Calculated properties

compound; case; functional; Ge-Se bond distance (bond to the leaving group) [Å]; unsigned wavenumber of the imaginary mode [cm^-1]; r(Ge–O, forming) [Å]; angle between the forming bond and the leaving-group bond [deg]
third transition structure for aqueous oxidation of the Ge-Se bond in GeH2(OH)-SeGeH3 (GeSe cluster) by H2O2; "3 further explicit waters, etchant at 1 mol/L, multistep oxidation; at this point: Ge-O forms, Ge-Se breaks and H transfer"; B3LYP-D4/C-PCM; 2.558; 730; 2.052; 80